DFT-r2SCAN gives Ru replacing Zr (RuZr) in monoclinic zirconium(IV) oxide (net magnetization 2 μB (q = +2), 3 μB (q = +1)) (remark: the spin is unsure; a lower electronic state was found; such values missed their lab check) an effective phonon energy at charge +2, +2/+1 configuration coordinate of 31 meV, a Franck–Condon shift dFC in charge state +1, from the geometry of charge state +2 of 1.30 eV, a S (q = +1, from the q = +2 geometry) of 45, an effective phonon energy at charge +1, +2/+1 configuration coordinate of 24 meV and a FWHM at 0 K of the luminescence from electron capture by a centre of charge +2 of 0.53 eV.
DFT-r2SCAN gives P replacing O (PO) in monoclinic hafnium(IV) oxide [P21/c, no. 14] (at the O site with 3 Hf neighbors (average distance 2.08 Å), spin moment 1 μB in the +6 charge state and 0 μB in the +5 charge state, with the +5 charge state in a metastable structure) (remark: it has rearranged away from the named sites; one charge is never the lowest (negative U); an unsure charge correction; one vibration describes it poorly; such values missed their lab check) an effective phonon energy at charge +6, +6/+5 configuration coordinate of 38 meV, a S (q = +5, from the q = +6 geometry) of 69, an effective phonon energy at charge +5, +6/+5 configuration coordinate of 27 meV and a FWHM at 0 K of the luminescence from electron capture by a centre of charge +6 of 0.43 eV.